Simulation summary

Si (Fd-3m), ordered alloy with C on 1 of 32 Si sites, neutral Si31C cell of symmetry I-43m, in shear on (111) along [11-2], other stresses relaxed | HSE06 on r2SCAN geometries (remark: not checked against measurements; a rough estimate, from a coarse k-mesh; earlier instabilities weren't tested) | theoretical shear strength estimated at the r2SCAN peak-stress strain 10.5 GPa
aluminum nitride (P63mc), wurtzite structure, in shear on (10-10) along [-12-10], other stresses relaxed | RPBE (remark: the same calculation in r2SCAN missed its lab check) | ideal shear strength (first maximum of the true stress) 18.0 GPa